First-principles data

The (010) surface of LaCoAl (space group C2/m) (4.4 Å film) was studied in PBEsol, where its E_vac − E_F equals 2.27 eV.
Within r²SCAN, a thin (10-10)-oriented layer of intermetallic MgPd3Cu2 (slab thickness ca. 7 Å, Miller indices {211} in the underlying cubic lattice, Ag substitution at the outermost Cu positions) is found to have an E_vac − E_F of 4.47 eV.
Within PBEsol, the (010) surface plane of monoclinic calcium lanthanum oxide (CaLaO4) (space group Cm, no. 8) (slab thickness = 4.0 Å) is found to have an E_vac − E_F of 4.55 eV.
Within LDA, a sheet of NbSiSe (space group P4/nmm) (2 layers) is found to have an E_vac − E_F of 4.81 eV.